First-principles data

Crystal  Space group  Case  Theory  Result
CuYP  P6̄m2, no. 187  -  PBEsol  ρ0λ averaged over transport directions 14.08 10⁻¹⁶ Ω m²; bulk resistivity × MFP, basal plane 14.35 10⁻¹⁶ Ω m²; ρλ figure of merit for c-axis transport 13.58 10⁻¹⁶ Ω m²; isotropic Poisson ratio (VRH) 0.222; longitudinal acoustic velocity (polycrystalline average) 6.223 km s⁻¹; polycrystalline transverse sound velocity 3.722 km s⁻¹
AlZnTi₂  I4/mmm, no. 139  -  PBEsol  ρ0λ averaged over transport directions 9.238 10⁻¹⁶ Ω m²; bulk resistivity × MFP, basal plane 7.616 10⁻¹⁶ Ω m²; ρλ figure of merit for c-axis transport 16.10 10⁻¹⁶ Ω m²; isotropic Poisson ratio (VRH) 0.298; longitudinal acoustic velocity (polycrystalline average) 6.176 km s⁻¹; polycrystalline transverse sound velocity 3.314 km s⁻¹
GaCuCaSr  R3m, no. 160  -  PBEsol  ρ0λ averaged over transport directions 17.75 10⁻¹⁶ Ω m²; bulk resistivity × MFP, basal plane 17.10 10⁻¹⁶ Ω m²; ρλ figure of merit for c-axis transport 19.20 10⁻¹⁶ Ω m²; isotropic Poisson ratio (VRH) 0.300; longitudinal acoustic velocity (polycrystalline average) 3.240 km s⁻¹; polycrystalline transverse sound velocity 1.732 km s⁻¹
TiAuZn2  P4/mmm  -  PBEsol  ρ0λ averaged over transport directions 7.959 10⁻¹⁶ Ω m²; bulk resistivity × MFP, basal plane 6.632 10⁻¹⁶ Ω m²; ρλ figure of merit for c-axis transport 13.27 10⁻¹⁶ Ω m²; isotropic Poisson ratio (VRH) 0.357
GaZnTi₂  I4/mmm, no. 139  -  PBEsol  ρ0λ averaged over transport directions 10.26 10⁻¹⁶ Ω m²; bulk resistivity × MFP, basal plane 8.243 10⁻¹⁶ Ω m²; ρλ figure of merit for c-axis transport 20.10 10⁻¹⁶ Ω m²; isotropic Poisson ratio (VRH) 0.299; longitudinal acoustic velocity (polycrystalline average) 5.673 km s⁻¹; polycrystalline transverse sound velocity 3.040 km s⁻¹
BaLaPd2  P4/mmm  -  PBEsol  ρ0λ averaged over transport directions 16.08 10⁻¹⁶ Ω m²; bulk resistivity × MFP, basal plane 14.01 10⁻¹⁶ Ω m²; ρλ figure of merit for c-axis transport 22.84 10⁻¹⁶ Ω m²; isotropic Poisson ratio (VRH) 0.344; longitudinal acoustic velocity (polycrystalline average) 3.129 km s⁻¹; polycrystalline transverse sound velocity 1.526 km s⁻¹
NiCu2In  P4/mmm  on the lattice of NiCu2Al  PBEsol  ρ0λ averaged over transport directions 7.112 10⁻¹⁶ Ω m²; bulk resistivity × MFP, basal plane 6.910 10⁻¹⁶ Ω m²; ρλ figure of merit for c-axis transport 7.552 10⁻¹⁶ Ω m²
Rh₃Ca₂  Immm, no. 71  -  PBEsol  ρ0λ averaged over transport directions 10.72 10⁻¹⁶ Ω m²; isotropic Poisson ratio (VRH) 0.345; longitudinal acoustic velocity (polycrystalline average) 4.726 km s⁻¹; polycrystalline transverse sound velocity 2.301 km s⁻¹; elastic Debye temperature θD 284.4 K
ZrTiY  P3m1, no. 156  -  PBEsol  ρ0λ averaged over transport directions 9.735 10⁻¹⁶ Ω m²; bulk resistivity × MFP, basal plane 9.213 10⁻¹⁶ Ω m²; ρλ figure of merit for c-axis transport 10.98 10⁻¹⁶ Ω m²; isotropic Poisson ratio (VRH) 0.352; longitudinal acoustic velocity (polycrystalline average) 4.265 km s⁻¹; polycrystalline transverse sound velocity 2.037 km s⁻¹
AlCu₂Ni  P4/mmm, no. 123  lattice fixed to that of TiCu₂Al  PBEsol  ρ0λ averaged over transport directions 10.42 10⁻¹⁶ Ω m²; bulk resistivity × MFP, basal plane 8.881 10⁻¹⁶ Ω m²; ρλ figure of merit for c-axis transport 15.92 10⁻¹⁶ Ω m²
ZnCuNiY  R3m, no. 160  -  PBEsol  ρ0λ averaged over transport directions 10.03 10⁻¹⁶ Ω m²; bulk resistivity × MFP, basal plane 8.215 10⁻¹⁶ Ω m²; ρλ figure of merit for c-axis transport 17.99 10⁻¹⁶ Ω m²; isotropic Poisson ratio (VRH) 0.315; longitudinal acoustic velocity (polycrystalline average) 4.575 km s⁻¹; polycrystalline transverse sound velocity 2.377 km s⁻¹
Ba2SrAu  P4/mmm  -  PBEsol  ρ0λ averaged over transport directions 23.72 10⁻¹⁶ Ω m²; bulk resistivity × MFP, basal plane 21.87 10⁻¹⁶ Ω m²; ρλ figure of merit for c-axis transport 28.54 10⁻¹⁶ Ω m²; isotropic Poisson ratio (VRH) 0.272; longitudinal acoustic velocity (polycrystalline average) 2.405 km s⁻¹; polycrystalline transverse sound velocity 1.346 km s⁻¹
CuLiH  P4/mmm, no. 123  -  PBEsol  ρ0λ averaged over transport directions 9.060 10⁻¹⁶ Ω m²; bulk resistivity × MFP, basal plane 8.149 10⁻¹⁶ Ω m²; ρλ figure of merit for c-axis transport 11.67 10⁻¹⁶ Ω m²; isotropic Poisson ratio (VRH) 0.294; longitudinal acoustic velocity (polycrystalline average) 5.144 km s⁻¹; polycrystalline transverse sound velocity 2.778 km s⁻¹
MgScPt  I4mm  -  PBEsol  ρ0λ averaged over transport directions 19.60 10⁻¹⁶ Ω m²; bulk resistivity × MFP, basal plane 16.00 10⁻¹⁶ Ω m²; ρλ figure of merit for c-axis transport 35.61 10⁻¹⁶ Ω m²; isotropic Poisson ratio (VRH) 0.314; longitudinal acoustic velocity (polycrystalline average) 4.117 km s⁻¹; polycrystalline transverse sound velocity 2.145 km s⁻¹
GaZr₂N  R3m, no. 160  -  PBEsol  ρ0λ averaged over transport directions 16.61 10⁻¹⁶ Ω m²; bulk resistivity × MFP, basal plane 14.61 10⁻¹⁶ Ω m²; ρλ figure of merit for c-axis transport 22.89 10⁻¹⁶ Ω m²; isotropic Poisson ratio (VRH) 0.243; longitudinal acoustic velocity (polycrystalline average) 6.338 km s⁻¹; polycrystalline transverse sound velocity 3.694 km s⁻¹
PtMoZrHf  P4mm, no. 99  -  PBEsol  ρ0λ averaged over transport directions 12.37 10⁻¹⁶ Ω m²; bulk resistivity × MFP, basal plane 10.91 10⁻¹⁶ Ω m²; ρλ figure of merit for c-axis transport 16.87 10⁻¹⁶ Ω m²; isotropic Poisson ratio (VRH) 0.342; longitudinal acoustic velocity (polycrystalline average) 4.531 km s⁻¹; polycrystalline transverse sound velocity 2.219 km s⁻¹